{"formula": "monoclinic ZnCd2Se3", "sg": "Cc, monoclinic", "xc": "an optimally tuned hybrid (PBE-based, with a spin-orbit correction)", "theoretical excess of the least direct gap over the band gap, by the optimally tuned hybrid [eV]": 0.00}
{"formula": "La3SnO6", "sg": "R-3", "xc": "HSE06", "theoretical least direct gap [eV]": 3.43, "theoretical band gap with spin-orbit coupling [eV]": 3.29}
{"formula": "tetragonal Ga38Co39Zr3", "sg": "P4, tetragonal", "xc": "r2SCAN", "volume [Å³ per atom]": 12.1}
{"formula": "La6AgSb5", "sg": "Cmcm", "xc": "r2SCAN", "volume [Å³ per atom]": 34.6}
{"formula": "rhombohedral In2Ge2TeSe", "sg": "R3m, rhombohedral", "case": "(0001) surface plane", "xc": "r²SCAN+rVV10", "surface energy [J/m²]": 0.13}
{"formula": "Cu2P", "sg": "Fm-3m", "xc": "revTPSS", "volume [Å³ per atom]": 13.2}
{"formula": "tetragonal Pa3Ho3Ce2O16", "sg": "P-4m2, tetragonal", "xc": "HSE06", "remark": "4f levels left out", "theoretical least direct gap [eV]": 3.63}
{"formula": "ZrNb7In20", "sg": "Pmm2", "case": "(113) surface", "xc": "RPBE", "adsorption energy of whole N2 in RPBE [eV]": -0.50}
{"formula": "rhombohedral BiRbO3", "sg": "R-3, rhombohedral", "xc": "the study of doping limits (r²SCAN, against HSE06's band edges)", "p-type doping limit above the valence-band top [eV]": 1.84}
{"formula": "monoclinic HgBiO2Cl", "sg": "P21/m, monoclinic", "case": "(100) surface plane", "xc": "r²SCAN+D4", "surface energy [J/m²]": 0.32}
{"formula": "orthorhombic ordered Ga0.5Al0.5N", "sg": "Pna21, orthorhombic", "case": "(120) surface plane", "xc": "r2SCAN", "ionization potential [eV]": 5.82}
{"formula": "tetragonal CaBaRbH3S", "sg": "P4/nmm, tetragonal", "xc": "r2SCAN", "volume [Å³ per atom]": 22.8}
{"formula": "rhombohedral AlGa3CuNi3", "sg": "R3, rhombohedral", "xc": "r2SCAN", "net magnetic moment [μB per atom]": 0.00}
{"formula": "orthorhombic WCd3N4", "sg": "Pmn21, orthorhombic", "xc": "HSE06", "net magnetic moment [μB per atom]": 0.00}
{"formula": "chalcopyrite CdSiAs2", "sg": "I-42d", "case": "Ge on As's site", "xc": "r²SCAN+rVV10, against HSE06's band edges", "dopant acceptor level above the valence-band top [eV]": 0.43, "defect's deepest level, from the nearer band edge [eV]": 0.43}
{"formula": "tetragonal Th2HSe", "sg": "P4/nmm, tetragonal", "xc": "r2SCAN", "density [g/cm³]": 9.59, "energy above competing phases [meV/atom]": 97, "cohesive energy [eV/atom]": 5.16, "states at Fermi level [per eV per atom]": 0.67}
{"formula": "tetragonal IrRuBaB2", "sg": "I-4m2, tetragonal", "xc": "r2SCAN", "surface energy of the lowest termination of the easiest face [J/m²]": 0.49, "work function of the lowest termination of the easiest face [eV]": 2.88}
{"formula": "triclinic AuPt7Cu6Ca2O24", "sg": "P-1, triclinic", "xc": "r2SCAN", "volume [Å³ per atom]": 10.6}
{"formula": "tetragonal IrNb3", "sg": "P4/mmm, tetragonal", "case": "(211) surface plane", "xc": "r2SCAN", "surface energy [J/m²]": 2.49}
{"formula": "tetragonal V7Ta3O25", "sg": "P4/n, tetragonal", "xc": "r2SCAN", "bulk modulus [GPa]": 47}
{"formula": "monoclinic AlAu6Se2", "sg": "C2, monoclinic", "xc": "r2SCAN", "theoretical band gap [eV]": 0.00}
{"formula": "triclinic Ti7Zr4SbO24", "sg": "P1, triclinic", "xc": "r2SCAN", "net magnetic moment [μB per atom]": 0.00}
{"formula": "InAlO3", "sg": "P63/mmc", "xc": "r2SCAN", "density [g/cm³]": 5.80, "energy above competing phases [meV/atom]": 32, "cohesive energy [eV/atom]": 5.45}
{"formula": "V2OsB2", "sg": "Cmmm", "case": "no spin", "xc": "r2SCAN", "density [g/cm³]": 10.43, "cohesive energy [eV/atom]": 6.58, "states at Fermi level [per eV per atom]": 0.485}